Simulation summary

We ran r2SCAN+rVV10//rev-vdW-DF2 on the reaction Ru(PhEt)(chd)* → Ru(cyclo[C(CHCH3)CHCHCHCHCH])(chd)* + H* on Ru(0001) precovered with 3.8 NH per nm² (1.59 nm² cell, PhEt: ethylbenzene, chd: 1,3-cyclohexadiene) (remark: the same calculation in rev-vdW-DF2 missed its lab check on clean surfaces' barriers) and found that its activation barrier from the adsorbed reactant is 0.43 eV and its energy of the transition state less that on the clean surface, both relative to the gas is 0.80 eV.
We ran rev-vdW-DF2 on the reaction CH3C(C)CH3* → CH3C(C)CH2* + H* on Rh(111) (remark: this method missed its lab check) and found that its activation barrier from the adsorbed reactant is 0.70 eV.
We ran optB88-vdW//rev-vdW-DF2 on the elementary step BH<sub>2</sub>F* + * → BH<sub>2</sub>* + F* on Mo(321) (remark: the same calculation in rev-vdW-DF2 missed its lab check) and found that its activation barrier from the adsorbed reactant is 0.24 eV and its energy of the transition state relative to the gas-phase reactant is -1.63 eV.
When *COOH → *CO<sub>2</sub> + *H on the Co/Si-terminated CoSi(100) facet is calculated with RPBE//rev-vdW-DF2, the activation barrier from the adsorbed reactant is 1.21 eV.
When the reaction CNH* → NH* + C* on Al/Ir-terminated IrAl(110) is calculated with rev-vdW-DF2 (remark: this method missed its lab check), the activation barrier from the adsorbed reactant is 1.98 eV.
We ran rev-vdW-DF2 on *AlClI<sub>3</sub> → *AlClI<sub>2</sub> + *I on the Al/Rh-terminated RhAl(110) facet (remark: this method missed its lab check; the saddle is mainly another motion than the bond's breaking; further bonds break past the saddle) and found that its activation barrier from the adsorbed reactant is 0.10 eV.
When the reaction Ta(NH3)Br2* → Ta(NH2)Br2* + H* on N-terminated ε-TaN(10-11) is calculated with r2SCAN+rVV10//rev-vdW-DF2 (remark: the same calculation in rev-vdW-DF2 missed its lab check), the activation barrier from the adsorbed reactant is 0.95 eV.
When the elementary step HCOOH* + * → HCOO* + H* on Ir(211) is calculated with optB88-vdW//rev-vdW-DF2 (remark: the same calculation in rev-vdW-DF2 missed its lab check), the activation barrier from the adsorbed reactant is 0.24 eV and the energy of the transition state relative to the gas-phase reactant is -0.89 eV.
When CH<sub>3</sub>CH<sub>2</sub>CH<sub>3</sub>(ads) → CH<sub>3</sub>CH<sub>2</sub>CH<sub>2</sub>(ads) + H(ads) on Si-terminated tetragonal MoSi<sub>2</sub>(112) is calculated with r2SCAN+rVV10//rev-vdW-DF2 (remark: the same calculation in rev-vdW-DF2 missed its lab check), the activation barrier from the adsorbed reactant is 1.33 eV and the energy of the transition state relative to the gas-phase reactant is 1.01 eV.
We ran r2SCAN+rVV10//rev-vdW-DF2 on the reaction CCCC* → CCC* + C* on Al/Co-terminated CoAl(110) (remark: the same calculation in rev-vdW-DF2 missed its lab check; the slab's lower magnetic state isn't used) and found that its activation barrier from the adsorbed reactant is 1.57 eV.
We ran rev-vdW-DF2 on the elementary step CH<sub>3</sub>I* + * → CH<sub>3</sub>* + I* on W(110) (remark: this method missed its lab check) and found that its activation barrier from the adsorbed reactant is 0.28 eV and its energy of the transition state relative to the gas-phase reactant is -0.95 eV.
When SiH<sub>2</sub>OCH(CH<sub>2</sub>N(CH<sub>3</sub>)<sub>2</sub>)(CH<sub>3</sub>)* → SiHOCH(CH<sub>2</sub>N(CH<sub>3</sub>)<sub>2</sub>)(CH<sub>3</sub>)* + H* on the Si-terminated NiSi<sub>2</sub>(111) surface is calculated with rev-vdW-DF2 (remark: this method missed its lab check), the activation barrier from the adsorbed reactant is 0.98 eV.